Simulation summary

With DFT (LDA), we obtain for polar orthorhombic (Pca21) HfO2 with Ca on 3.12% of the cation sites and W on 3.12% of the cation sites (stress-free, one quasi-random Hf30CaWO64 cell, single domain, axis 1 the long one and 3 along the polarization as counted from fluorite) (remark: not checked against measurements) a stiffness matrix element C44 of 93 GPa, a stiffness matrix element C55 of 97 GPa and a stiffness matrix element C66 of 138 GPa. With DFT (LDA), we obtain for the polar Pca2₁ phase of Hf0.5Zr0.5O2 with 6.25 cat.% Mg and 12.5 cat.% Ta (no applied stress, random alloy modelled by one Hf13Zr13Ta4Mg2O64 SQS, single-domain, axis convention: 1 the longest axis, 3 parallel to P on the fluorite-referenced branch) (remark: not checked against measurements) a stiffness matrix element C44 of 86 GPa, a stiffness matrix element C55 of 90 GPa and a stiffness matrix element C66 of 128 GPa. Calculations on polar orthorhombic (Pca21) ZrO2 with N on 3.12% of the anion sites and Cl on 3.12% of the anion sites (stress-free, Zr32O60N2Cl2 cell, single domain, axis 1 the long one and 3 along the polarization as counted from fluorite) with r²SCAN+rVV10 (remark: not checked against measurements) yield a stiffness matrix element C44 of 81 GPa, a stiffness matrix element C55 of 84 GPa and a stiffness matrix element C66 of 117 GPa. With DFT (r2SCAN), we obtain for Al,Ti-codoped polar orthorhombic (Pca2_1) Hf0.5Zr0.5O2 with Al on 6.25% and Ti on 3.12% of the cation sites and compensating vacancies on 1.56% of the O sites (no applied stress, random alloy modelled by one Zr15Hf14Al2TiO63 SQS, single-domain, axis convention: 1 the longest axis, 3 parallel to P on the fluorite-referenced branch) (remark: not checked against measurements) a stiffness matrix element C44 of 71 GPa, a stiffness matrix element C55 of 46 GPa and a stiffness matrix element C66 of 94 GPa. With DFT (PBEsol), we obtain for polar orthorhombic (Pca21) Hf0.5Zr0.5O2 with Ge on 6.25% of the cation sites and Ce on 6.25% of the cation sites (stress-free, one quasi-random Hf14Zr14Ge2Ce2O64 cell, single domain, axis 1 the long one and 3 along the polarization as counted from fluorite) (remark: not checked against measurements) a stiffness matrix element C44 of 72 GPa, a stiffness matrix element C55 of 59 GPa and a stiffness matrix element C66 of 97 GPa. With hybrid DFT (HSE06), we obtain for ZrO2 (orthorhombic, Pca21, polar) with 1.56% of the anions replaced by N and 1.56% by Cl (stress-free Zr32O62NCl cell, monodomain, 1 = long axis, 3 = polarization direction with fluorite as the nonpolar reference) (remark: not checked against measurements) a stiffness matrix element C44 of 86 GPa, a stiffness matrix element C55 of 78 GPa and a stiffness matrix element C66 of 117 GPa. With DFT (PBEsol), we obtain for polar o-phase HfO2 (Pca21, No. 29) with S at an anion-site fraction of 1.56% (stress-free Hf32O63S cell, monodomain, 1 = long axis, 3 = polarization direction with fluorite as the nonpolar reference) (remark: not checked against measurements) a stiffness matrix element C44 of 88 GPa, a stiffness matrix element C55 of 92 GPa and a stiffness matrix element C66 of 130 GPa. With DFT (LDA), we obtain for HfO2 (orthorhombic, Pca21, polar) with 3.12% of the anions replaced by N and 3.12% by H (stress-free Hf32O60N2H2 cell, monodomain, 1 = long axis, 3 = polarization direction with fluorite as the nonpolar reference) (remark: not checked against measurements) a stiffness matrix element C44 of 90 GPa, a stiffness matrix element C55 of 98 GPa and a stiffness matrix element C66 of 136 GPa. Calculations on the polar Pca2₁ phase of HfO2 with 6.25 cat.% Li and compensating vacancies on 4.69% of O sites (no applied stress, random alloy modelled by one Hf30Li2O61 SQS, single-domain, axis convention: 1 the longest axis, 3 parallel to P on the fluorite-referenced branch) with DFT (LDA) (remark: not checked against measurements) yield a stiffness matrix element C44 of 71 GPa, a stiffness matrix element C55 of 68 GPa and a stiffness matrix element C66 of 91 GPa. Calculations on the polar Pca2₁ phase of Hf0.5Zr0.5O2 with 3.12 cat.% Zn and compensating vacancies on 1.56% of O sites ((111) layer strained biaxially by +2%, random alloy modelled by a single Zr16Hf15ZnO63 SQS, no domain walls, long axis as 1 and polarization direction as 3, fluorite taken as the nonpolar reference) with r²SCAN+rVV10 (remark: not checked against measurements) yield a stiffness matrix element C44 of 76 GPa, a stiffness matrix element C55 of 64 GPa and a stiffness matrix element C66 of 101 GPa. With r²SCAN+rVV10, we obtain for the polar Pca2₁ phase of HfO2 with 6.25 cat.% Si and 6.25 cat.% Sn (no applied stress, random alloy modelled by one Hf28Si2Sn2O64 SQS, single-domain, axis convention: 1 the longest axis, 3 parallel to P on the fluorite-referenced branch) (remark: not checked against measurements; the polar phase is strongly distorted) a stiffness matrix element C44 of 80 GPa, a stiffness matrix element C55 of 26 GPa and a stiffness matrix element C66 of 84 GPa. Calculations on the polar Pca2₁ phase of Hf0.5Zr0.5O2 with 6.25 cat.% Mg and 6.25 cat.% W (no applied stress, random alloy modelled by one Hf14Zr14Mg2W2O64 SQS, single-domain, axis convention: 1 the longest axis, 3 parallel to P on the fluorite-referenced branch) with DFT (r2SCAN) (remark: not checked against measurements) yield a stiffness matrix element C44 of 85 GPa, a stiffness matrix element C55 of 75 GPa and a stiffness matrix element C66 of 113 GPa. Calculations on the polar Pca2₁ phase of Hf0.25Zr0.75O2 with 6.25 cat.% La and compensating vacancies on 1.56% of O sites (no applied stress, random alloy modelled by one Zr23Hf7La2O63 SQS, single-domain, axis convention: 1 the longest axis, 3 parallel to P on the fluorite-referenced branch) with r²SCAN+rVV10 (remark: not checked against measurements) yield a stiffness matrix element C44 of 84 GPa, a stiffness matrix element C55 of 79 GPa and a stiffness matrix element C66 of 111 GPa. Calculations on polar orthorhombic Hf0.5Zr0.5O2 (space group Pca2_1) with 6.25% of the cations replaced by Y and 3.12% of the anions replaced by H (no applied stress, random alloy modelled by one Hf15Zr15Y2O62H2 SQS, single-domain, axis convention: 1 the longest axis, 3 parallel to P on the fluorite-referenced branch) with r²SCAN+rVV10 (remark: not checked against measurements) yield a stiffness matrix element C44 of 89 GPa, a stiffness matrix element C55 of 87 GPa and a stiffness matrix element C66 of 124 GPa. With DFT (PBEsol), we obtain for La,Y-codoped polar orthorhombic (Pca2_1) Hf0.5Zr0.5O2 with La on 6.25% and Y on 6.25% of the cation sites and compensating vacancies on 3.12% of the O sites (no applied stress, random alloy modelled by one Hf14Zr14La2Y2O62 SQS, single-domain, axis convention: 1 the longest axis, 3 parallel to P on the fluorite-referenced branch) (remark: not checked against measurements) a stiffness matrix element C44 of 70 GPa, a stiffness matrix element C55 of 62 GPa and a stiffness matrix element C66 of 91 GPa. With hybrid DFT (HSE06), we obtain for polar orthorhombic (Pca21) HfO2 with Ca on 6.25% of the cation sites and Nb on 12.5% of the cation sites (stress-free, one quasi-random Hf26Nb4Ca2O64 cell, single domain, axis 1 the long one and 3 along the polarization as counted from fluorite) (remark: not checked against measurements; linear only in small strains) a stiffness matrix element C44 of 87 GPa, a stiffness matrix element C55 of 74 GPa and a stiffness matrix element C66 of 116 GPa. Calculations on the polar Pca2₁ phase of ZrO2 with 6.25 cat.% Mg and 6.25 cat.% W (no applied stress, random alloy modelled by one Zr28Mg2W2O64 SQS, single-domain, axis convention: 1 the longest axis, 3 parallel to P on the fluorite-referenced branch) with r²SCAN+rVV10 (remark: not checked against measurements) yield a stiffness matrix element C44 of 82 GPa, a stiffness matrix element C55 of 78 GPa and a stiffness matrix element C66 of 112 GPa.